First-principles data

r2SCAN on HSE06 geometries run on wurtzite AlN [P63mc], Hf on Al's site next to Zr on Al's site, charge -1, spin 1/2, about Cs symmetry, nucleus: N with 3 Al at 1.87 to 1.88 Å, 1 Hf at 2.14 Å and 1 Zr at 2.67 Å, 2.67 Å from the atom with the most spin (remark: in a test radical the isotropic part was over 25% off the all-electron value) finished: isotropic ¹⁴N hyperfine coupling a = 4.25 MHz, axial ¹⁴N hyperfine coupling b (A∥ = a + 2b) = 1.68 MHz